Task: estimate the r2SCAN on HSE06 geometries result for an O vacancy adjacent to Ga incorporated on the Ti sublattice in rutile TiO2 (P4_2/mnm) (charge +2, spin 1/2, about C1 symmetry, nucleus: Ti with 6 O at 1.80 to 2.18 Å, 2.18 Å from the atom with the most spin).
Answer: ⁴⁷Ti QCC -19.3 MHz and site spin magnetisation (Voronoi-cell integration) -0.015 electrons